[PET-MAD-S 1.6 (machine-learned potential)] AgMgP (#129) (remark: without LO-TO splitting): highest-frequency Γ mode without LO–TO splitting = 333 cm^-1